## Pt (Fm-3m, No. 225), A-type step on the (111) surface, obtained from the unreconstructed stepped (112) surface with single-layer steps and 6.4 Å terraces
RPBE on rescaled PBEsol geometries results
remark: the same calculation in r2SCAN+rVV10 missed its lab check
step formation energy per period: 287 meV
step formation energy per length: 101.8 meV/Å

## Ti(CH2)Cl3/C54-TiSi2(131) (Si/Ti-terminated, axis convention a < b < c)
rev-vdW-DF2 results
remark: some starts fell apart, so it may be short-lived
longest C-H bond length within the adsorbate: 1.11 Å
longest Ti-Cl bond length within the adsorbate: 2.49 Å

## SiC (F-43m, No. 216), In dopant on the Si sublattice at the C-core Lomer dislocation (pure edge), Burgers vector 1/2⟨110⟩, line along ⟨110⟩, glide plane (001), core structure: 5/7 ring, one defect per 12.3 Å of line
r2SCAN results
remark: not checked against measurements; the crystal between the cell's cores is strongly sheared
transition level above the bulk valence band (0/-1, in the bulk): 0.29 eV

## initially bare WO3(001) (monoclinic phase) + 3.7 HF/nm² adsorbed, reaction HF(g) → HF(surface, split or whole), 1.08 nm² supercell
r2SCAN+rVV10 results
remark: not checked against measurements
mean reaction energy (from zero up to this coverage): -1.07 eV
mean reaction energy (from 2.8 per nm² up to this coverage): -1.13 eV